Q: What does r²SCAN+rVV10 give for an isolated slab with 6 metal-atom layers built from bulk P21/c Hf₀.₅Zr₀.₅O₂ in the (001) orientation (Hf and Zr in alternate planes, 2×1 cell, bare, doped with 1 La for Hf and 1 F for O per 53 Å² cell, dopants in the second cation layer at the face with the lower vacuum level before doping) (remark: not checked against measurements)?
A: The La solution energy with hexagonal La₂O₃ and HF as sources and monoclinic HfO₂ and H₂O as sinks is -0.890 eV per La and the vacuum-level step of the doped film minus that of the undoped film (each as the originally higher-level face minus the other) is -0.58 eV.

Task: estimate the HSE06-D3(BJ)//r²SCAN+rVV10 with a CCSD(T) cluster correction result for the etch step (*O)3SiCl + HCl(g) + H2O(g) → (*O)2SiCl2 + *OH + H2O(g) (HCl breaking the Si-O back bond, with H2O as the proton's relay) on low-cristobalite SiO₂(101) surface with 4.9 Cl per 100 Å² (1.63 nm² slab model) (remark: r2SCAN+rVV10 missed its lab check on barriers).
Answer: E(TS) − E(adsorbed reactants) 1.70 eV, ΔE‡ measured from the separated reactants 1.16 eV and energy barrier for the back reaction from the adsorbed product complex 0.13 eV

Q: What does rev-vdW-DF2 give for the band of the scissor of BH2 bonded to Si and Sn (one mode per cell) at the reacting site after the step BH3(g) → BH2* + H* (at the two atoms of one dimer (bare Si and bare Sn)) on bare Si(001)-2×1 (A_cell = 2.4 nm²) (remark: not checked against measurements; the product may have lower forms)?
A: The IR intensity per cell with the field normal to the surface is 10 km/mol.

Task: estimate the r²SCAN result for GaP in F-43m (in shear on (111) along [-1-12], other stresses relaxed).
Answer: volume strain ε_V under 21% applied shear strain -0.2 %, volume strain ε_V under 24.5% applied shear strain -0.1 %, volume strain ε_V under 28% applied shear strain 0.0 %, volume strain ε_V under 30.2% applied shear strain 0.1 %, volume strain ε_V under 31.5% applied shear strain 0.2 % and volume strain ε_V under 33.2% applied shear strain 0.3 %

Task: estimate the RPBE result for an individual Pb atom on the (111) surface of Cu (remark: the same calculation in r2SCAN+rVV10 missed its lab check on barriers).
Answer: activation energy for adatom hopping along the easiest direction 0.037 eV

Q: What does r²SCAN+rVV10 give for one Kr atom in Ga₂O₃ (amorphous) (most stable site in a single supercell, center 0.7 Å from the nearest unperturbed host atom, shortest guest–host distance d(Kr–O) = 2.74 Å) (remark: not checked against measurements; a learned potential made the glass; bonds of the glass change)?
A: The E(host + dissolved gas) − E(host) − E(free gas) is 1.58 eV and the ΔZPE of dissolution is 0.02 eV.

Task: estimate the r²SCAN result for an In atom (neighbours O at 2.05, 2.08, 2.17 and 2.24 Å; H at 1.75 Å; nearest metal Ga at 3.14 Å; 1.75 Å from the defect) at an O vacancy with one H 3.4 Å away (charge -1; as H on metal; the missing O was bonded to 3 In and 1 Ga; the metals nearest to the vacant site are In at 1.5 Å, In at 2.0 Å, Ga at 2.2 Å, In at 3.3 Å and Ga at 3.6 Å) in amorphous In-Ga oxide (In:Ga = 1:1) (remark: such values missed their lab check, which had only other elements; a learned potential made the glass; metals trap two of the electrons, and in HSE06 such forms are almost never as stable as charge +1).
Answer: ¹¹⁵In quadrupolar coupling constant C_Q -233 MHz and quadrupole asymmetry parameter η 0.49

Q: What does r²SCAN give for tetragonal (P42/nmc) ZrO₂:La with La at a cation-site fraction of 6.25% and compensating V_O at an O-site fraction of 1.56% (film constrained in plane to the (001) net of the polar phase, biaxially strained by 0%, own lowest-energy orientation, alloy modeled by one Zr₃₀La₂O₆₃ SQS) (remark: the same calculation in r2SCAN+rVV10 missed its lab check)?
A: The total energy difference with respect to the Pca2_1 ferroelectric film is 8.3 meV per formula unit.